First-principles data

Mg2PbI6 in C2/m by r²SCAN+rVV10 => formation enthalpy -1.32 eV per atom
La<sub>2</sub>PdZnAs<sub>2</sub>O<sub>2</sub> in P-4m2 by MACE-MPA-0 (machine-learned potential) => formation enthalpy -1.92 eV per atom
Hf<sub>4</sub>RhPd in P4/mmm by HSE06 => formation enthalpy -0.64 eV per atom
Be<sub>3</sub>Hg<sub>2</sub>ZnTe<sub>6</sub> in P3m1 by revTPSS (remark: doubtful: it includes the strain energy of another functional's geometry) => formation enthalpy -0.19 eV per atom
In<sub>2</sub>TiF<sub>6</sub> in C2/m by r²SCAN+rVV10 => formation enthalpy -2.91 eV per atom
TaGeAs in I4mm by r²SCAN => formation enthalpy -0.22 eV per atom
Al<sub>4</sub>GaP<sub>3</sub>Se<sub>3</sub> in Pmm2 by LDA => formation enthalpy -0.66 eV per atom
MnCo<sub>5</sub>As in P4/mmm by MACE-MPA-0 (machine-learned potential) => formation enthalpy 0.02 eV per atom